First-principles data

amorphous indium-gallium oxide (1:5 In:Ga), O atom (bonded to 3 Ga at 1.90 to 1.95 Å), no defects, quench #3 / LAK on r²SCAN geometries (remark: such values missed their lab check; a learned potential made the glass) / nuclear quadrupole coupling constant C_Q of ¹⁷O 6.28 MHz
cubic O3Y2, substitutional copper impurity at the yttrium site (Cu_Y), 6-fold O-coordinated Y site, mean distance 2.28 Å, total magnetic moment 1 μB for q = +1 and 2 μB for q = 0, metastable configuration for q = +1 / HISS (remark: may be a broken-symmetry spin state; the host itself traps this carrier about as well; this method missed its lab check) / (1+/0) charge transition level above the VBM 1.10 eV / (1+/0) charge transition level below the CBM 5.32 eV
ZrAl3 (space group I4/mmm), D023 structure, in shear on (001) along [110], other stresses relaxed / RPBE / true shear stress at a shear strain of 1.4% 1.12 GPa / true shear stress at a shear strain of 3.5% 2.78 GPa / true shear stress at a shear strain of 7% 5.42 GPa / true shear stress at a shear strain of 10.5% 7.74 GPa / true shear stress at a shear strain of 14% 9.70 GPa / true shear stress at a shear strain of 17.5% 11.1 GPa
the gas-phase protolysis RuOF4 + CH3CH(CH3)OH → RuO(CH3CH(CH3)O)F3 + HF / PW6B95-D3(BJ)//ωB97X-D3(BJ) (remark: the same calculation in ωB97M-V missed its lab check on transition metals' reaction enthalpies) / heat of reaction ΔH at 298 K -60.6 kJ mol⁻¹
one nitrogen atom introduced into the amorphous Al60Ti40 structure, in one cell, at the highest saddle of the easiest endless path, with nearby atoms Al 1.83, Ti 1.94, Ti 2.01, Ti 2.14, Ti 2.17 Å away, without zero-point energy / PBEsol on rescaled r²SCAN geometries (remark: not checked against measurements; for H in metallic glasses such barriers are mostly above the measured ones; a learned potential made the glass) / activation energy for permeation per atom relative to N2 gas -1.17 eV / Ea,diff 1.90 eV
a-HfO2 on a-Al2O3, Al atom (bonded to 5 O at 1.71 to 2.08 Å; 3.2 Å from the defect's centre; 0.8 Å into the amorphous Al2O3 from the interface) at an O vacancy (charge +2; 0.1 Å into the amorphous Al2O3 from the interface) in a stack / r²SCAN ΔSCF on HSE06 geometries (remark: atoms' shifts narrowly missed their lab check; one small model of the interface; includes a wider rearrangement of the stack; atoms move off their sites; a lower structure may be missing; the frozen core made Al's shifts 12% off in test molecules) / Al 2p core-electron binding energy shift (ΔCEBE), zeroed at the interior average of the amorphous Al2O3 film without the defect -0.17 eV
product complex for the gas-phase protonolysis reaction NiCl2 + HBr → NiBrCl + HCl, total spin 1 / PW6B95-D3(BJ)//ωB97X-D3(BJ) (remark: not checked against measurements) / 298 K enthalpy referenced to the isolated reactants -47.1 kJ mol⁻¹
reaction Pt(CH3)2(cod)(g) + 5/2 chd(g) → Pt(s) + 7/2 C6H6(g) + C2H4(g) + C2H2(g) + 11/2 H2(g), chd: 1,3-cyclohexadiene, cod: 1,5-cyclooctadiene / ωB97M-V with measured sublimation enthalpies (remark: this method missed its lab check) / reaction enthalpy at 298 K 1.64 eV
β-N4Si3, germanium–vacancy defect pair (Ge_Si–V_N), most stable configuration of each charge state / DD-r²SCAN (remark: not checked against measurements) / lowest eigenvalue of the elastic dipole tensor in charge state -1, with the Fermi level at the VBM (positive for lattice expansion) -10.6 eV / P2 (principal elastic dipole components ordered P1 ≤ P2 ≤ P3, positive = expansive), q = -1, EF = E_VBM -1.7 eV / highest elastic dipole principal value for the defect with charge -1, Fermi level at the top of the valence band (expansion positive) 17.3 eV
acid hydrolysis of the In–N bond in the InN cluster model InF2(H2O)-NHIn(OH)2(H2O) by aqueous H3O⁺, with 3 extra water molecules treated explicitly, 1 mol L⁻¹ etchant, via hydrolysis / PBE0-D3(BJ)/SMD//B3LYP-D4 (remark: this method missed its lab check; the change with temperature is unreliable; the metal has fewer neighbors than in many solids, so may react far more easily than its film; the metal may hold too few waters; ωB97M-V's barriers on metals are below measured ones; forms with a further bridge, which can be much lower, were left out) / log10 of the pseudo-first-order Eyring rate constant per bond in s⁻¹ at 80 °C and 1 mol/L etchant 1.3 / log10 of the pseudo-first-order Eyring rate constant per bond in s⁻¹ at 160 °C and 1 mol/L etchant 3.5
Si(100)-(2×1), with one F on each dimer atom, etch step (*Si)2(*SiF)SiF + HF(g) → (*Si)2SiF2 + *SiHF (HF breaking the Si-Si dimer bond), 1.18 nm² cell / r²SCAN+rVV10 (remark: this method missed its lab check on barriers) / ΔE‡ relative to the adsorbed state 1.55 eV
I-covered Ru(0001) at a coverage of 7.9 I atoms/nm², starting from the clean surface, removal of one surface atom as RuI3(g), 0.76 nm² supercell / rev-vdW-DF2//r²SCAN+rVV10 (remark: not checked against measurements; an upper bound) / E_rem, lowest value among the sites found, any ligands sourced from the surface 5.66 eV
cleavage of the Hf–O bond by aqueous OH⁻ in the HfF3-OHf(OH)3 cluster model of HfO2, with 3 extra water molecules treated explicitly, 1 mol L⁻¹ etchant, via hydrolysis / ωB97M-V/C-PCM//B3LYP-D4 (remark: this method missed its lab check; includes the metal's uptake of water; the metal may hold too few waters; forms with a further bridge, which can be much lower, were left out) / free energy of the pre-reaction complex with respect to the isolated reactants at 25 °C -259.3 kJ mol⁻¹ / transition-state Gibbs energy with respect to the separated reactants (Hf–O scission, 25 °C) -179.7 kJ mol⁻¹ / relative free energy of the product complex (PC) at 25 °C, with the sum of the isolated reactants set to zero -200.5 kJ mol⁻¹
clean Mo(110), band of the up-and-down vibration of H bonded to three Mo (mixed with the in-plane vibration of H bonded to three Mo; one mode per cell) at the reacting site after the step Me* → CH2* + H* (earlier: Me is adsorbed alone), 1.1 nm² surface cell / PBEsol (remark: not checked against measurements; the product may have lower forms) / IR intensity per cell with the field normal to the surface 0.8 km/mol
Ga_1 on Ni(111) / RPBE / d_min(adatom–Ni) at the lowest-energy adsorption site 2.44 Å / Δz from the clean surface's topmost atom, at the most stable binding site 1.95 Å / Bader charge in the ground-state adsorption site 0.33 e / adatom spin moment magnitude (Hirshfeld) at the preferred adsorption site 0.12 μB / E_hcp − E_fcc -0.005 eV
GaInO4Zn (space group P2/m), tungsten–vacancy defect pair (W_In–V_Zn), Ga and Zn ordered in rows, charge 0, spin 1/2, on the In site with 6 O at a mean 2.19 Å, about C1 symmetry, nucleus: O with 1 Ga at 1.92 Å, 2 In at 2.16 to 2.19 Å and 1 W at 2.60 Å, 2.6 Å from the atom with the most spin / DD-PBE0 on HSE06 geometries (remark: sensitive to the k-mesh) / CQ(¹⁷O) -1.77 MHz / site spin magnetisation (Voronoi-cell integration) 0.012 electrons
interstitial oxygen close to the interface of o-Hf0.5Zr0.5O2(100) with amorphous SiO2, 0.2 Å into the orthorhombic Hf0.5Zr0.5O2 from interface 1, bonded to 1 Hf + 2 Zr at charge +1, bonded to 1 Hf + 2 Zr at charge -2 / HSE06 (remark: one site in one model; a metastable level; the defect moves or rebonds away from this site; this method missed its lab check) / -1/-2 CTL referenced to the VBM of amorphous SiO2 1.81 eV / conduction band minimum of amorphous SiO2 minus the (-1/-2) charge transition level 5.67 eV
SiH3Cl on Mo3Si(110) with Si termination and an Br precoverage of 7.4 per nm², supercell area of 1.35 nm² / rev-vdW-DF2 / Bader charge on the adsorbate (net) 0.00 e / work function change upon adsorption, ΔΦ -0.10 eV / highest harmonic vibrational frequency of the adsorbate 2196 cm⁻¹
reaction of the SiO2 model cluster Si(OH)F2-OSi(OH)3 with two molecules of HF in water that breaks the Si–O bond, 1 M pre-complexed etchant, +3 explicit H2O, associative route / r²SCAN-D4/SMD//B3LYP-D4 (remark: this method missed its lab check) / Gibbs energy of the third reaction intermediate (adduct) minus the summed Gibbs energies of the individual reactants at 25 °C -6.8 kJ mol⁻¹ / ΔG for forming the fourth intermediate, an adduct, from the isolated reactants at 25 °C -17.1 kJ mol⁻¹ / ΔG of TS5 (Si–O cleavage) vs. separated reactants at 25 °C 0.7 kJ mol⁻¹ / relative free energy of the product complex (PC) at 25 °C, with the sum of the isolated reactants set to zero -12.7 kJ mol⁻¹
amorphous HfO2 layer between (001)-oriented TiN electrodes, O atom (bonded to 2 Hf at 1.90 to 1.97 Å with an angle of 132°; 2.3 Å from the defect's centre; 2.3 Å into the amorphous HfO2 from the electrode's outer plane) at a Ti vacancy (in the electrode's outer plane) in a stack / PBEsol ΔSCF on r²SCAN geometries (remark: atoms' shifts narrowly missed their lab check; one small model of the interface; the stack has a lower, rebuilt form) / O 1s BE shift vs. the same atom without the defect -0.63 eV / O 1s chemical shift due to initial-state effects, relative to the same atom in the defect-free system -0.81 eV / final-state relaxation contribution to the O 1s BE shift vs. the same atom with no defect 0.18 eV
gas-phase dissociative electron attachment e⁻ + TeCl(OSiMe3) → TeCl⁻ + OSiMe3 / CCSD(T)//ωB97X-D3(BJ) (remark: not checked against measurements) / thermodynamic threshold (T = 0 K) 0.62 eV
F(ads) on Al3Ta(110) (Al termination, C precoverage 8.6 nm⁻²), supercell area of 1.4 nm² / r²SCAN+rVV10//rev-vdW-DF2 (remark: the same calculation in rev-vdW-DF2 missed its lab check on clean surfaces; the surface itself rearranges; the layer rearranges into a lower form than its reference; an adsorbed state may be short-lived; the layer has a lower arrangement that the search missed; may include a further rebuilding of the surface) / adsorption energy ΔE_ads (exothermic negative) -6.67 eV
sinoite (N2OSi2), substitutional cobalt impurity at the silicon site (Co_Si), charge -1, spin 2, about C1 symmetry, nucleus: Si with 1 O at 1.63 Å and 3 N at 1.68 to 1.74 Å, 3.06 Å from the atom with the most spin / r²SCAN on HSE06 geometries (remark: the isotropic part lacks core polarization) / isotropic hyperfine interaction with the ²⁹Si nucleus -2.54 MHz / A_dip(²⁹Si) (A∥ = A_iso + 2A_dip) -0.60 MHz
an extra Y atom in porous organosilicate glass (SiCOH) with two methyl groups to three Si, charge +2, Fermi level at mid-gap, mean over cells' lowest sites / HSE06 on r²SCAN geometries (remark: not checked against measurements; the glass is a bond-switching model) / solution energy relative to a free Y atom -3.48 eV
a Si dangling bond (backed by three O) near the interface of SiO2 on Si0.75Ge0.25(110) strained to Si, 4.3 Å into the amorphous SiO2 from interface 2, total charge 0, reaction: Si-H → bare Si + H on a nearby anion / HSE06 (remark: one path at one site in one model; the products have a lower arrangement; this method missed its lab check) / reverse activation energy 0.78 eV / energy change of the reaction (products minus reactants) 2.99 eV
dissociative electron ionisation of an isolated MoCl5(OH) molecule into MoCl4(OH)⁺, atomic chlorine and 2 outgoing electrons / CCSD(T)//ωB97X-D3(BJ) (remark: not checked against measurements; some of this molecule's thresholds have a large triples correction) / thermodynamic threshold (T = 0 K) 10.25 eV
interstitial O near the interface of SiO2 on the polar faces of Al0.25Ga0.75N, 0.5 Å into the amorphous SiO2 from interface 2, the N face, (000-1), of Al0.25Ga0.75N against SiO2, bonded to 1 Ga + 1 Si at charge +2, bonded to 1 Ga + 1 Si at charge -2 / HSE06 (remark: one site in one model; the defect moves or rebonds away from this site) / net spin polarization N↑ − N↓ in charge state +1 1 μB / nearest-neighbor distance of the O atom, to Si, charge state +1 1.574 Å / intrinsic atomic orbital charge, O atom, q = +1 -0.85 e / largest atomic Hirshfeld spin population, on O, charge state +1 0.52 μB
Hf0.25Zr0.75O2 in the tetragonal P42/nmc structure with Sc replacing 12.5% of the cations, charge-balanced by vacancies on 3.12% of the O sites, fully relaxed, single Zr21Hf7Sc4O62 SQS / HSE06 on r²SCAN+rVV10 geometries (remark: the same calculation in r2SCAN+rVV10 missed its lab check) / energy referenced to the polar Pca21 structure 3.7 meV per formula unit
acetylacetone (enol) adsorbed on GaN(0001), with H on three in four of the top Ga atoms, molecular adsorption, coverage 0.95 nm⁻² / ωB97M-V//r²SCAN+rVV10 (remark: not checked against measurements; the slab has an unscreened polarization field; at best metastable, as a reacted form is lower in r2SCAN+rVV10; a bond of the surface opens) / adsorbate binding energy Eb (more negative = stronger binding) -1.92 eV
a free-standing (0001) film of 6 cation layers cut from wurtzite (P63mc) AlN, 2×2 cell, with 1 × (F⁻ added on the positive face and H⁺ added on the negative face) per 33 Å² cell, faces named by its polarization as cut / LDA on r²SCAN+rVV10 geometries (remark: not checked against measurements; the film left that phase as it relaxed, and what it became depends on the search) / surface excess energy per unit area relative to the parent crystal and gaseous HF at 0 K, averaged over both sides 1.731 J m⁻² / ΔE vs. bulk WZ (P63mc) + free HF at 0 K 300.1 meV per cation
NTa (space group P-62m), vacancy-mediated beryllium diffusion, substitutional on the Ta site, paired with a Ta vacancy, chemical potentials limited by the elemental phases or spontaneous vacancy formation, competing compounds neglected / RPBE on r²SCAN geometries (remark: the same calculation in r2SCAN missed its lab check; may not be converged with the cell's size; diffusion in real samples may be far faster) / Q with thermal equilibrium vacancies (Ta-rich limit) 6.07 eV / Q with thermal equilibrium vacancies (N-rich limit) 4.10 eV
bare bixbyite In2O3(111), Hf atom (bonded to 4 N, and to O of the surface) of intact adsorbed Hf(NEtMe)4, coverage 0.56 per nm² / r²SCAN ΔSCF on r²SCAN+rVV10 geometries (remark: not checked against measurements; less sure for a transition metal in a compound) / Hf 4f7/2 core-level shift with respect to Hf bound to 4 N in gas-phase TEMAH 0.76 eV / initial-state contribution to the Hf 4f7/2 core-level shift relative to Hf bonded to 4 N in gaseous Hf(NEtMe)4 1.74 eV / final-state part of the Hf 4f7/2 CLS vs. Hf bonded to 4 N in gas-phase TEMAH -0.98 eV